DFT results

Ga2AlB2As5 in R3m by DFT (LDA) (remark: doubtful: it includes the strain energy of another functional's geometry) -> energy of formation -0.04 eV/atom
AlYPd$_2$ in P4/mmm by DFT (LDA) -> energy of formation -0.85 eV/atom
Ca$_4$Sc$_2$Ga$_4$O$_{13}$ in I$\bar{4}$2m by DFT-r2SCAN -> energy of formation -2.78 eV/atom
Zr$_2$InS in R3m by DFT-HSE06 (remark: doubtful: it includes the strain energy of another functional's geometry) -> energy of formation -1.03 eV/atom
Pd2LiCd5 in Cmmm by DFT-PBEsol -> energy of formation -0.31 eV/atom
Ti$_3$Ir$_2$PdGaAl$_2$ in Amm2 by DFT-r2SCAN -> energy of formation -0.87 eV/atom
LaTa$_2$Ir$_2$ in I4/mmm by MS2 -> energy of formation -0.52 eV/atom
Zn3S2Se in R3m by DFT-HSE06 -> energy of formation -0.93 eV/atom